First-principles data

With HSE06, we obtain for a Mn_i-B_Si pair in diamond cubic Si (charge-state-specific ground-state geometry) a relaxation volume of the defect with charge +1, electron chemical potential at the VBM of -6.5 Å³, a ΔV_rel (q = +1, E_F = E_C) of -9.3 Å³, a dE_f/dε_∥ ((001) biaxial strain, tension positive, charge state +1, E_F = E_VBM) of 50 meV/%, a lowest slope of formation energy vs. tensile strain among defect orientations, uniaxial stress along [110], charge +1, Fermi level at the valence band maximum of 12 meV/% and a max. dE_f/dε over orientations (uniaxial stress ∥ [110], tensile ε > 0, q = +1, E_F = E_VBM) of 35 meV/%.
With r2SCAN, we obtain for As on N's site next to As on N's site in wurtzite GaN (P63mc) (in its lowest form at each charge) (remark: not checked against measurements) an Ω_rel at q = 0 of 34.6 Å³, a slope of the defect formation energy versus biaxial strain in the (001) plane (tensile positive) for charge state 0 of -621 meV/%, a minimum ∂E_form/∂ε over orientations, uniaxial tension along [100] with lateral relaxation, charge state 0 of -213 meV/% and a dE_f/dε for uniaxial stress ∥ [100] (ε > 0 in tension, q = 0, max. over orientations) of -203 meV/%.